Computed values

crystal	case	method	lowest Wiberg bond order from Ce to the ligand's phosphoryl O	highest Wiberg bond order from Ce to the ligand's phosphoryl O	Wiberg bond order from Ce to hydroxide	lowest Wiberg bond order from Ce to water	highest Wiberg bond order from Ce to water
aqueous [Ce(C2H5O7P2)(OH)(H2O)4]	dodecahedral, singlet, ligand bound by 3 phosphoryl O, protonated at alcohol O and phosphoryl O; ligand, in any protonation state: 1-hydroxyethane-1,1-diphosphonate	ωB97M-V/SMD//B3LYP-D4 with no outer waters	0.55	0.68	1.21	0.33	0.35